| crystal | system | method | remark | result |
|---|---|---|---|---|
| bare RuAl(110) | ordered monolayer of the thiol C12H26S (R-SH → RS* + ½ H2, R = dodecyl), 5.32 molecules per nm², 2 per cell | BEEF-vdW on rev-vdW-DF2 geometries | not checked against measurements; r2SCAN+rVV10's magnetism here may be an artefact | grafting energy per molecule from the vapour onto the ungrafted surface (favourable when negative) -2.26 eV; bare-substrate work function 4.91 eV |
| bare Mo(110) | ordered monolayer of the thiol C6HF5S (R-SH → RS* + ½ H2, R = pentafluorophenyl), 2.86 molecules per nm², 1 per cell | rev-vdW-DF2 | not checked against measurements; a packing with broken molecules is lower, so the layer may not last | grafting energy per molecule from the vapour onto the ungrafted surface (favourable when negative) -2.60 eV; energy change per unit area on reaction of the gas with the uncoated surface (negative if energy is released) -7.4 eV/nm² |
| clean MgO(100) | ordered monolayer of the phosphonic acid C4H11O3P (R-PO(OH)2 → RPO3H* + H*, R = butyl, H* on a surface anion), surface density 3.79 molecules per nm², 1 in each cell | rev-vdW-DF2 | not checked against measurements | grafting energy per molecule from the vapour onto the ungrafted surface (favourable when negative) -2.43 eV; energy change per unit area on reaction of the gas with the uncoated surface (negative if energy is released) -9.2 eV/nm² |
| bare Ta(110) | ordered monolayer of the carboxylic acid C13H10O2 (R-COOH → RCOO* + ½ H2, R = biphenyl-4-yl), 5.21 molecules per nm², 2 per cell | optB88-vdW on rev-vdW-DF2 geometries | not checked against measurements; a carboxylate has bent over, and binds through its carbon too | grafting energy per molecule from the vapour onto the ungrafted surface (favourable when negative) -3.67 eV |
| clean rhenium (0001) surface | ordered monolayer of the phosphonic acid C10H6F17O3P (R-PO(OH)2 → RPO3H* + ½ H2, R = 1H,1H,2H,2H-perfluorodecyl), surface density 3.81 molecules per nm², 1 in each cell | rev-vdW-DF2 | not checked against measurements | grafting energy per molecule from the vapour onto the ungrafted surface (favourable when negative) -2.79 eV; energy change per unit area on reaction of the gas with the uncoated surface (negative if energy is released) -10.6 eV/nm²; bare-substrate work function 5.27 eV |
| uncoated beta-Ga₂O₃(010) | ordered monolayer of the phosphonic acid C4H11O3P (R-PO(OH)2 → RPO3H* + H*, R = butyl, H* on a surface anion), surface density 1.46 molecules per nm², 1 in each cell | optB88-vdW on rev-vdW-DF2 geometries | not checked against measurements; the uncoated surface has a lower, rebuilt form; protons moved, so the layer isn't quite the equation's product | grafting energy per molecule from the vapour onto the ungrafted surface (favourable when negative) -4.78 eV |
| bare Co(0001) | ordered monolayer of the phosphonic acid C6H6F9O3P (R-PO(OH)2 → RPO3H* + ½ H2, R = 1H,1H,2H,2H-perfluorohexyl), 3.17 molecules per nm², 1 per cell | r²SCAN+rVV10 on rev-vdW-DF2 geometries | not checked against measurements | grafting energy per molecule from the vapour onto the ungrafted surface (favourable when negative) -2.21 eV; bare-substrate work function 5.14 eV |
| clean ZrN(100) | ordered monolayer of the thiol C4H10S (R-SH → RS* + ½ H2, R = butyl), surface density 3.18 molecules per nm², 1 in each cell | rev-vdW-DF2 | not checked against measurements | grafting energy per molecule from the vapour onto the ungrafted surface (favourable when negative) -2.15 eV; energy change per unit area on reaction of the gas with the uncoated surface (negative if energy is released) -6.8 eV/nm²; bare-substrate work function 2.73 eV |
| bare hexagonal La2O3(0001) | ordered monolayer of the sulfonic acid C12H26O3S (R-SO3H → RSO3* + H*, R = dodecyl, H* on a surface anion), 3.74 molecules per nm², 2 per cell | BEEF-vdW on rev-vdW-DF2 geometries | not checked against measurements; includes a rearrangement of the surface | grafting energy per molecule from the vapour onto the ungrafted surface (favourable when negative) -3.34 eV |
| pristine m-HfO₂(001) | ordered monolayer of the carboxylic acid C7HF5O2 (R-COOH → RCOO* + H*, R = pentafluorophenyl, H* on a surface anion), surface density 3.79 molecules per nm², 2 in each cell | rev-vdW-DF2 | not checked against measurements; the surface may rebuild to a lower form; includes a rearrangement of the surface | grafting energy per molecule from the vapour onto the ungrafted surface (favourable when negative) -2.80 eV; energy change per unit area on reaction of the gas with the uncoated surface (negative if energy is released) -10.6 eV/nm² |
| clean platinum (111) surface | ordered monolayer of the phosphonic acid C8H19O3P (R-PO(OH)2 → RPO3* + H2, R = octyl), surface density 5 molecules per nm², 1 in each cell | optB88-vdW on rev-vdW-DF2 geometries | not checked against measurements | grafting energy per molecule from the vapour onto the ungrafted surface (favourable when negative) -0.72 eV |
| clean wz-ZnO(101̄0) surface | ordered monolayer of the phosphonic acid C6H7O3P (R-PO(OH)2 → RPO3H* + H*, R = phenyl, H* on a surface anion), surface density 2.39 molecules per nm², 2 in each cell | BEEF-vdW on rev-vdW-DF2 geometries | not checked against measurements; protons moved, so the layer isn't quite the equation's product | grafting energy per molecule from the vapour onto the ungrafted surface (favourable when negative) -3.21 eV |